Simulation summary

| Crystal | Space group | Method | Remark | Result |
|---|---|---|---|---|
| Al2Si2O7 | No. 12 | TM | doubtful | harmonic mean of the directional hole effective masses 2.132 m0 |
| CdGa4P4Se | R3m | TASK | - | harmonic mean of the directional hole effective masses 0.280 m0 |
| Cd3Zn2S4Te | No. 160 | r2SCAN | - | harmonic mean of the directional hole effective masses 0.315 m0 |
| MgLa2HfO6 | R-3 | PBEsol | - | harmonic mean of the directional hole effective masses 1.067 m0 |
| KLaSi2O6 | No. 225 | PBEsol+U | doubtful | harmonic mean of the directional hole effective masses 0.965 m0 |
| K2YBiTe4 | P2/m | PBEsol | - | harmonic mean of the directional hole effective masses 0.508 m0; Hill-averaged shear modulus GH 16.75 GPa; E_VRH 42.08 GPa; νH 0.256; isotropic aggregate VP 3.127 km s⁻¹ |
| CsK2Au3Bi2 | No. 166 | r2SCAN | - | harmonic mean of the directional hole effective masses 0.320 m0 |
| Ti4IrRh3Sb4 | No. 215 | PBEsol | - | harmonic mean of the directional hole effective masses 0.669 m0; Hill-averaged shear modulus GH 62.86 GPa; E_VRH 166.9 GPa; maximum phonon frequency at Γ (simulation cell) 277.0 cm-1; energy relative to the composition-weighted average of TiRhSb and TiIrSb in their F-43m forms 0.062 meV/atom; νH 0.327 |
| Cu4ZrS4 | No. 121 | PBEsol | - | harmonic mean of the directional hole effective masses 1.629 m0; Hill-averaged shear modulus GH 37.39 GPa; E_VRH 98.28 GPa; elastic stiffness coefficient c11 142.1 GPa; elastic stiffness coefficient c12 56.25 GPa |
| SrCaS2O8 | No. 164 | PBEsol | doubtful | harmonic mean of the directional hole effective masses 2.696 m0 |
| CdThBr6 | C2/m | HSE06+D3(BJ) | doubtful | harmonic mean of the directional hole effective masses 1.068 m0 |
| Sr3Be3SbAs2H3 | No. 146 | r2SCAN | - | harmonic mean of the directional hole effective masses 0.764 m0; maximum phonon frequency at Γ (simulation cell) 1485 cm-1; energy relative to the composition-weighted average of SrBeAsH and SrBeSbH in their P3m1 forms 8.522 meV/atom |
| CdAlBiTe | No. 160 | mBEEF | - | harmonic mean of the directional hole effective masses 0.065 m0 |
| RbLi2ScAs2 | No. 164 | LDA | - | harmonic mean of the directional hole effective masses 0.201 m0; Hill-averaged shear modulus GH 28.42 GPa; E_VRH 69.81 GPa; elastic stiffness coefficient c11 95.31 GPa; elastic stiffness coefficient c12 17.62 GPa |
| Mg2VN3 | C2/c | mTASK | - | harmonic mean of the directional hole effective masses 0.492 m0 |
| Ba4SnSiTe8 | No. 6 | optB86b-vdW | - | harmonic mean of the directional hole effective masses 0.324 m0 |
| RbLi2P | R-3m | WC | - | harmonic mean of the directional hole effective masses 0.409 m0; Hill-averaged shear modulus GH 15.32 GPa; E_VRH 37.48 GPa; elastic stiffness coefficient c11 75.09 GPa; elastic stiffness coefficient c12 12.15 GPa |
| Cd2Pb2STe3 | P3m1 | r2SCAN | - | harmonic mean of the directional hole effective masses 0.605 m0 |
| Sn2PbSiO8 | Cmmm | r2SCAN | - | harmonic mean of the directional hole effective masses 1.700 m0 |
| FrRuF6 | No. 148 | SCAN+rVV10 | doubtful | harmonic mean of the directional hole effective masses 7.585 m0; highest spin magnetic moment among all atomic sites 2.151 μB |
| Na2Ga2O2SSe | Pm | PBEsol | - | harmonic mean of the directional hole effective masses 0.677 m0 |
| Na2ScCl5 | P4/mmm | r2SCAN | doubtful | harmonic mean of the directional hole effective masses 1.425 m0 |
| CaMg2P2 | No. 164 | r2SCAN | - | harmonic mean of the directional hole effective masses 0.376 m0; Hill-averaged shear modulus GH 46.27 GPa; E_VRH 111.2 GPa; elastic stiffness coefficient c11 128.2 GPa; elastic stiffness coefficient c12 40.37 GPa |
| SbInF6 | No. 148 | PBEsol | doubtful | harmonic mean of the directional hole effective masses 1.303 m0 |
| Cd6SeS3Te2 | No. 5 | PBEsol | - | harmonic mean of the directional hole effective masses 0.166 m0; Hill-averaged shear modulus GH 15.44 GPa; E_VRH 42.13 GPa; maximum phonon frequency at Γ (simulation cell) 265.6 cm-1; energy relative to the composition-weighted average of Cd3Se2Te and Cd3S2Te in their I-4m2 forms 1.120 meV/atom; νH 0.365 |
| Rb2TlPO4 | No. 44 | r2SCAN | doubtful | harmonic mean of the directional hole effective masses 1.705 m0 |
| Na2ZnSnTe4 | No. 82 | AM05+U | - | harmonic mean of the directional hole effective masses 0.430 m0 |
| ScBi3Se6 | No. 160 | rVV10 | - | harmonic mean of the directional hole effective masses 0.316 m0 |
| Mg4HgO5 | No. 87 | HSE06 | doubtful | harmonic mean of the directional hole effective masses 1.659 m0 |
| Hg2Zn4SeTe5 | No. 156 | TASK | - | harmonic mean of the directional hole effective masses 0.226 m0 |
| NaScPoTe | No. 166 | PBEsol | - | harmonic mean of the directional hole effective masses 0.213 m0 |
| Ag2Cu2TiS4 | No. 121 | PBEsol | - | harmonic mean of the directional hole effective masses 1.037 m0; Hill-averaged shear modulus GH 26.89 GPa; E_VRH 71.88 GPa; elastic stiffness coefficient c11 114.3 GPa; elastic stiffness coefficient c12 46.60 GPa |